{"formula": "RbIrBiO₆", "sg": "P312, trigonal", "xc": "MACE-MPA-0 (machine-learned potential)", "remark": "without LO-TO splitting", "highest optical phonon frequency at Γ [cm-1]": 570}
{"formula": "C₆H₁₄N₂Te₁₀", "sg": "P1̄, triclinic", "case": "-0.8% [100] uniaxial strain", "xc": "AK13", "calculated electronic band gap [eV]": 0.98}
{"formula": "HfZr₆N₇", "sg": "R3̄m, rhombohedral", "case": "at a pressure of 9 GPa", "xc": "r2SCAN meta-GGA", "density of states within about 0.4 eV of the Fermi energy [states/eV per atom]": 0.311}
{"formula": "TiCoPtAl", "sg": "Pmma, orthorhombic", "case": "under uniaxial strain of +1.5% in the [010] direction, other dimensions fixed", "xc": "r2SCAN meta-GGA", "average nearest-neighbor distance ⟨dNN⟩ [Å]": 2.567, "minimum distance from Pt to its nearest neighbors [Å]": 2.586, "distance from Pt to its farthest first-shell neighbor [Å]": 2.873}